Calculated properties

| formula | system | method | remark | net s spin on the atom (in its PAW sphere) [electrons] | net p spin on the atom (in its PAW sphere) [electrons] | net d spin on the atom (in its PAW sphere) [electrons] |
|---|---|---|---|---|---|---|
| reduced-density amorphous InGaZnO4 (ρ = 4.75 g cm⁻³) | Zn atom (neighbours O at 1.88, 1.91 and 1.95 Å; nearest metal Ga at 2.97 Å; 4.56 Å from the defect) at an O vacancy (charge +1; the missing O was bonded to 1 In, 2 Ga and 1 Zn; nearest metals Ga at 1.9 Å, Ga at 2.1 Å, In at 2.3 Å, Zn at 2.5 Å and Ga at 2.9 Å) | HSE06 on r2SCAN geometries | a learned potential made the glass; this form is never the stable one in HSE06 | 0.006 | 0.004 | 0.001 |
| a-InGaO (In:Ga = 1:2) | Ga atom (neighbours O at 1.78, 1.95 and 1.97 Å; nearest metal Ga at 2.92 Å; 4.09 Å from the defect) with the most spin in its sphere at an O vacancy (charge +1; the missing O was bonded to 1 In and 2 Ga; nearest metals Ga at 1.7 Å, In at 1.9 Å, Ga at 2.3 Å, In at 2.7 Å and Ga at 3.5 Å) | DFT (r2SCAN) | a learned potential made the glass; this form is never the stable one in HSE06 | 0.136 | 0.105 | 0.003 |